H interstitial at the Σ5 (310)[001] symmetric tilt grain boundary in CsCl-type RuAl (solute coverage of one atom per 0.84 nm²) was studied in r2SCAN meta-GGA (remark: not checked against measurements), where its Rice-Wang embrittlement energy per solute atom, signed negative for embrittlers and positive for cohesion enhancers, solute at its lowest-energy site on either fracture surface equals -0.66 eV, its change in ideal work of separation per area, solute in its most stable free-surface site on either side equals -0.13 J/m² and its fracture-surface segregation energy, lowest over the sites of both surfaces, relative to interstitial solute in bulk RuAl (negative = attractive) equals -1.12 eV.

Si at the Σ9 (114)[1-10] symmetric tilt grain boundary in fcc Ir (one solute atom per 1.25 nm²) was studied in r2SCAN meta-GGA (remark: only its sign was checked against measurements; the parted cell's thin grains changed as it relaxed), where its Rice-Wang change in work of separation per solute atom, solute left in its as-cleaved position (negative if embrittling) equals -0.36 eV and its change in work of separation per unit area (solute left in its as-cleaved position) equals -0.05 J/m².

Si at the Σ9 (114)[1-10] symmetric tilt grain boundary in bcc Mo (one solute atom per 0.84 nm²) was studied in DFT (PBEsol) (remark: only its sign in r2SCAN was checked against measurements), where its Rice-Wang change in work of separation per solute atom, solute left in its as-cleaved position (negative if embrittling) equals -0.41 eV.

Within DFT (PBEsol), silicon at the Σ5 (001) twist grain boundary in face-centered cubic copper (solute coverage of one atom per 0.64 nm²) (remark: only its sign in r2SCAN was checked against measurements) is found to have a Rice-Wang embrittlement energy per solute atom, signed negative for embrittlers and positive for cohesion enhancers, solute at its lowest-energy site on either fracture surface of -0.10 eV.

Cu at the fcc Al Σ9 (221)[1-10] symmetric tilt GB (solute coverage of one atom per 0.96 nm²) was studied in DFT (PBEsol) (remark: only its sign in r2SCAN was checked against measurements), where its Rice-Wang change in work of separation per solute atom, solute left in its as-cleaved position (negative if embrittling) equals 0.58 eV.

Within r2SCAN meta-GGA, K solute atom at the [001] symmetric tilt Σ5 (310) grain boundary in face-centred cubic Au (solute coverage of one atom per 0.54 nm²) (remark: only its sign was checked against measurements) is found to have a Rice-Wang embrittlement energy per solute atom, signed negative for embrittlers and positive for cohesion enhancers, solute at its lowest-energy site on either fracture surface of -1.40 eV and a change in ideal work of separation per area, solute in its most stable free-surface site on either side of -0.42 J/m².

Within r2SCAN meta-GGA, oxygen segregated at the Ru(0001)∥TiN(001) coincidence interface (interfacial solute density of one atom per 1.01 nm², 16:11 surface cells in coincidence at 4.3°, TiN side strained by 3.1% and -0.2%) (remark: this method missed its lab check; an idealized interface, with no sites tried inside the TiN) is found to have an effect of solute on work of separation, per solute atom, Rice-Wang (positive = cohesion-enhancing, negative = embrittling), Ru-side fracture surface carrying the solute of -2.01 eV and a ΔW_sep (solute on the Ru fracture surface) of -0.32 J/m².

NiSi (MnP prototype), (110) twin boundary, H interstitial (solute coverage of one atom per 0.68 nm²) was studied in DFT (PBEsol) (remark: not checked against measurements; the fracture surfaces are metastable), where its Rice-Wang change in work of separation per solute atom, solute left in its as-cleaved position (negative if embrittling) equals -1.27 eV.

substitutional Cu on Al sites at the NiAl(110)/O-terminated α-quartz SiO2(0001) coincidence interface (interfacial solute density of one atom per 1.74 nm², 15:8 surface cells in coincidence at 30°, SiO2 side strained by 2.9% and 0.8%) was studied in r2SCAN meta-GGA (remark: this method missed its lab check; an idealized interface, with no sites tried inside the SiO2; the partner has distorted; the conductor would break within itself first; the fracture surfaces are metastable; the bare oxygen-rich face may have a lower form), where its effect of solute on work of separation, per solute atom, Rice-Wang (positive = cohesion-enhancing, negative = embrittling), NiAl-side fracture surface carrying the solute equals -0.71 eV and its change in work of separation per unit area, solute on the NiAl fracture surface equals -0.07 J/m².

Within RPBE, interstitial H at the coincidence interface of Si-terminated CoSi2(111) with Si-terminated 3C-SiC(111) (one solute atom per 1.10 nm², matched at 9:13 surface cells, rotated by 13.9°, SiC strained by 1.5% and 1.5%) (remark: the same calculation in r2SCAN missed its lab check; an idealized interface, with no sites tried inside the SiC; includes a transfer of charge that parted faces wouldn't have) is found to have an effect of solute on work of separation, per solute atom, Rice-Wang (positive = cohesion-enhancing, negative = embrittling), SiC-side fracture surface carrying the solute of -1.34 eV.

Within RPBE, the P-doped (10-13)[1-210] symmetric tilt GB in hcp Ru (solute coverage of one atom per 0.67 nm²) (remark: only its sign in r2SCAN was checked against measurements) is found to have a Rice-Wang change in work of separation per solute atom, solute left in its as-cleaved position (negative if embrittling) of -1.50 eV.

Si segregant at the Ta-terminated Mo(110)/WC-type TaN(0001) coincidence interface (interfacial solute density of one atom per 1.05 nm², 15:14 surface cells in coincidence at 0.4°, TaN side strained by 1.4% and -0.7%) was studied in DFT (PBEsol) (remark: the same calculation in r2SCAN missed its lab check; an idealized interface, with no sites tried inside the TaN), where its effect of solute on work of separation, per solute atom, Rice-Wang (positive = cohesion-enhancing, negative = embrittling), Mo-side fracture surface carrying the solute equals -0.75 eV.

Within r2SCAN meta-GGA, Mn at the Rh(111)/TiN(111) coincidence interface with Ti-terminated TiN (interfacial solute density of one atom per 1.00 nm², 16:13 surface cells in coincidence at 13.9°, TiN side strained by -0.4% and -0.4%) (remark: this method missed its lab check; an idealized interface, with no sites tried inside the TiN; the conductor would break within itself first) is found to have an effect of solute on work of separation, per solute atom, Rice-Wang (positive = cohesion-enhancing, negative = embrittling), Rh-side fracture surface carrying the solute of -0.25 eV and a ΔW_sep (solute on the Rh fracture surface) of -0.04 J/m².

Ti substituting for Al at the Σ5 (210)[001] symmetric tilt grain boundary in L12 Al3Sc (one solute atom per 1.12 nm²) was studied in r2SCAN meta-GGA (remark: not checked against measurements), where its Rice-Wang embrittlement energy per solute atom, signed negative for embrittlers and positive for cohesion enhancers, solute at its lowest-energy site on either fracture surface equals 0.29 eV, its change in ideal work of separation per area, solute in its most stable free-surface site on either side equals 0.04 J/m² and its free surface segregation energy E_seg (bulk Al3Sc substitutional reference, solute in its lowest-energy site on either fracture surface, exothermic negative) equals -0.22 eV.

Within RPBE, the Si-terminated CoSi2(111)/Ti(0001) coincidence interface containing interstitial C (1 solute per 0.86 nm², 7:12 surface unit cell match, twist angle 10.9°, Ti strain -2.2% and -2.2%) (remark: the same calculation in r2SCAN missed its lab check; an idealized interface, with no sites tried inside the Ti; the partner has distorted; the fracture surfaces are metastable; the interface was relaxed in a higher electronic state; the conductor would break within itself first) is found to have an effect of solute on work of separation, per solute atom, Rice-Wang (positive = cohesion-enhancing, negative = embrittling), CoSi2-side fracture surface carrying the solute of 3.48 eV.

Cu at the coincidence interface of Rh(111) with bcc Ta(110) (one solute atom per 0.75 nm², matched at 6:5 surface cells, rotated by 19.5°, Ta strained by -0.4% and -2.4%) was studied in r2SCAN meta-GGA (remark: this method missed its lab check; an idealized interface, with no sites tried inside the Ta; the host has moments that may be an artifact; the conductor would break within itself first), where its effect of solute on work of separation, per solute atom, Rice-Wang (positive = cohesion-enhancing, negative = embrittling), Ta-side fracture surface carrying the solute equals -0.14 eV and its ΔW_sep (solute on the Ta fracture surface) equals -0.03 J/m².

N at the coincidence interface between Ir(111) and N-terminated TiN(111) (interfacial solute density of one atom per 1.02 nm², 16:13 surface cells in coincidence at 13.9°, TiN side strained by 0.8% and 0.8%) was studied in DFT (PBEsol) (remark: the same calculation in r2SCAN missed its lab check; an idealized interface, with no sites tried inside the TiN), where its effect of solute on work of separation, per solute atom, Rice-Wang (positive = cohesion-enhancing, negative = embrittling), Ir-side fracture surface carrying the solute equals -2.28 eV.

interstitial C at the coincidence interface of B20 CoSi(001) with Ta-terminated WC-type TaN(0001) (interfacial solute density of one atom per 1.54 nm², 8:21 surface cells in coincidence at 0°, TaN side strained by -0.5% and -1.5%) was studied in r2SCAN meta-GGA (remark: this method missed its lab check; an idealized interface, with no sites tried inside the TaN; the host has moments that may be an artifact; the interface was relaxed in a higher electronic state; a lower, rearranged form isn't counted; the conductor would break within itself first), where its effect of solute on work of separation, per solute atom, Rice-Wang (positive = cohesion-enhancing, negative = embrittling), TaN-side fracture surface carrying the solute equals -1.01 eV and its change in work of separation per unit area, solute on the TaN fracture surface equals -0.11 J/m².

the Cl_Ni substitutional defect at the NiAl(110)/Ru(0001) coincidence-lattice interface (1 solute per 0.93 nm², 8:15 surface unit cell match, twist angle 30°, Ru strain -0.2% and -2.2%) was studied in DFT (PBEsol) (remark: the same calculation in r2SCAN missed its lab check; an idealized interface, with no sites tried inside the Ru; the conductor would break within itself first), where its effect of solute on work of separation, per solute atom, Rice-Wang (positive = cohesion-enhancing, negative = embrittling), Ru-side fracture surface carrying the solute equals -2.79 eV.

Within RPBE, S replacing Si at the coincidence-lattice interface between Si-terminated CoSi2(111) and Ta-terminated TaN(0001) in the WC structure (interfacial solute density of one atom per 0.86 nm², 7:12 surface cells in coincidence at 10.9°, TaN side strained by -2.2% and -2.2%) (remark: the same calculation in r2SCAN missed its lab check; an idealized interface, with no sites tried inside the TaN; the conductor would break within itself first) is found to have an effect of solute on work of separation, per solute atom, Rice-Wang (positive = cohesion-enhancing, negative = embrittling), TaN-side fracture surface carrying the solute of -2.40 eV.

Within RPBE, the Ru(0001)/β-Si3N4(0001) CSL heterointerface containing B (interfacial solute density of one atom per 1.58 nm², 25:3 surface cells in coincidence at 30°, Si3N4 side strained by 2.6% and 2.6%) (remark: the same calculation in r2SCAN missed its lab check; an idealized interface, with no sites tried inside the Si3N4) is found to have an effect of solute on work of separation, per solute atom, Rice-Wang (positive = cohesion-enhancing, negative = embrittling), Ru-side fracture surface carrying the solute of 0.69 eV.

Ru at the coincidence interface of Cu(111) with Ru(0001) (one solute atom per 0.72 nm², matched at 13:12 surface cells, rotated by 16.1°, Ru strained by -2.7% and -2.7%) was studied in DFT (PBEsol) (remark: the same calculation in r2SCAN missed its lab check; an idealized interface, with no sites tried inside the Ru; the conductor would break within itself first), where its effect of solute on work of separation, per solute atom, Rice-Wang (positive = cohesion-enhancing, negative = embrittling), Ru-side fracture surface carrying the solute equals 1.13 eV.

Within r2SCAN meta-GGA, substitutional Zr at the Al site of the Σ5 (310)[001] symmetric tilt grain boundary in CsCl-type NiAl (solute coverage of one atom per 0.78 nm²) (remark: not checked against measurements; the host has moments that may be an artifact) is found to have a Rice-Wang embrittlement energy per solute atom, signed negative for embrittlers and positive for cohesion enhancers, solute at its lowest-energy site on either fracture surface of -0.03 eV, a change in ideal work of separation per area, solute in its most stable free-surface site on either side of -0.01 J/m² and a free surface segregation energy E_seg (bulk NiAl substitutional reference, solute in its lowest-energy site on either fracture surface, exothermic negative) of -1.02 eV.

Within RPBE, H segregant at the Ta-terminated Ir(111)/WC-type TaN(0001) coincidence interface (interfacial solute density of one atom per 1.02 nm², 16:13 surface cells in coincidence at 13.9°, TaN side strained by 2.7% and 2.7%) (remark: the same calculation in r2SCAN missed its lab check; an idealized interface, with no sites tried inside the TaN; the conductor would break within itself first) is found to have an effect of solute on work of separation, per solute atom, Rice-Wang (positive = cohesion-enhancing, negative = embrittling), TaN-side fracture surface carrying the solute of -1.22 eV.

Within DFT (PBEsol), fluorine at the Σ5 (001) twist grain boundary in face-centered cubic rhodium (solute coverage of one atom per 0.72 nm²) (remark: only its sign in r2SCAN was checked against measurements) is found to have a Rice-Wang embrittlement energy per solute atom, signed negative for embrittlers and positive for cohesion enhancers, solute at its lowest-energy site on either fracture surface of -2.85 eV.

Sb on the Si site at the (101) twin boundary in C54 TiSi2 (0.80 nm² of boundary area per solute atom, cell axes in order of increasing length a, b, c) was studied in DFT (PBEsol) (remark: not checked against measurements), where its Rice-Wang change in work of separation per solute atom, solute left in its as-cleaved position (negative if embrittling) equals -1.60 eV.

Within r2SCAN meta-GGA, tantalum segregated at the Mo(110)∥TiN(001) coincidence interface (interfacial solute density of one atom per 0.84 nm², 12:10 surface cells in coincidence at 26.2°, TiN side strained by -1.9% and -4.1%) (remark: this method missed its lab check; an idealized interface, with no sites tried inside the TiN; the fracture surfaces are metastable) is found to have an effect of solute on work of separation, per solute atom, Rice-Wang (positive = cohesion-enhancing, negative = embrittling), Mo-side fracture surface carrying the solute of 0.01 eV and a ΔW_sep (solute on the Mo fracture surface) of 0.00 J/m².

Within r2SCAN meta-GGA, interstitial B at the tetragonal WSi2(110)/Ti-terminated TiN(111) interface (interfacial solute density of one atom per 0.71 nm², 4:9 surface cells in coincidence at 0.2°, TiN side strained by 1.2% and 0.4%) (remark: this method missed its lab check; an idealized interface, with no sites tried inside the TiN; the conductor would break within itself first) is found to have an effect of solute on work of separation, per solute atom, Rice-Wang (positive = cohesion-enhancing, negative = embrittling), TiN-side fracture surface carrying the solute of 0.19 eV and a change in work of separation per unit area, solute on the TiN fracture surface of 0.04 J/m².

substitutional Cl on Sc sites at the Al3Sc(111)/O-terminated α-quartz SiO2(0001) coincidence interface (interfacial solute density of one atom per 0.87 nm², 3:4 surface cells in coincidence at 30°, SiO2 side strained by 1.7% and 1.7%) was studied in r2SCAN meta-GGA (remark: this method missed its lab check; an idealized interface, with no sites tried inside the SiO2; the partner has distorted; a lower structure may exist; the conductor would break within itself first; the fracture surfaces are metastable; the bare oxygen-rich face may have a lower form), where its effect of solute on work of separation, per solute atom, Rice-Wang (positive = cohesion-enhancing, negative = embrittling), Al3Sc-side fracture surface carrying the solute equals -1.03 eV and its change in work of separation per unit area, solute on the Al3Sc fracture surface equals -0.19 J/m².

Within RPBE, hydrogen interstitial solute in the (101)[010] symmetric tilt grain boundary of the θ-CuAl2 phase (solute coverage of one atom per 0.92 nm²) (remark: not checked against measurements; a lower structure of the clean boundary exists) is found to have a Rice-Wang embrittlement energy per solute atom, signed negative for embrittlers and positive for cohesion enhancers, solute at its lowest-energy site on either fracture surface of -0.59 eV.

Within RPBE, F at the coincidence interface of Ir(111) with β-Si3N4(0001) (one solute atom per 1.60 nm², matched at 25:3 surface cells, rotated by 30°, Si3N4 strained by 3.2% and 3.2%) (remark: the same calculation in r2SCAN missed its lab check; an idealized interface, with no sites tried inside the Si3N4; includes a transfer of charge that parted faces wouldn't have) is found to have an effect of solute on work of separation, per solute atom, Rice-Wang (positive = cohesion-enhancing, negative = embrittling), Si3N4-side fracture surface carrying the solute of -2.41 eV.

interstitial F at the coincidence interface of Si-terminated CoSi2(111) with two sheets of graphene (one solute atom per 1.10 nm², matched at 3:7 surface cells, rotated by 10.9°, graphene strained by 0.1% and 0.1%) was studied in rev-vdW-DF2 (remark: the same calculation in r2SCAN missed its lab check; an idealized interface, with no sites tried inside the graphene), where its Rice-Wang cohesion enhancement per segregant atom on the graphene fracture face (negative values indicate embrittlement) equals 2.51 eV.